First-principles data

When a (11-20) slab of In3Ga2PSb4 in R3m (8.8 Å thick film) is calculated with HSEsol (remark: doubtful: this k-mesh is coarse for a metal), the EA is 3.80 eV.